Cu2SiS4 (I-42m, #121); HSE06 (remark: doubtful: it includes the strain energy of another functional's geometry); E_form -0.3 eV atom⁻¹
thiourea (P4/nmm, #129); r²SCAN+D3(BJ); density 1.447 g cm⁻³; avg. NN distance rNN 1.144 Å; lattice parameter a 5.332 Å; lattice constant c 6.146 Å; mean distance between the S site and its first-shell neighbors 1.597 Å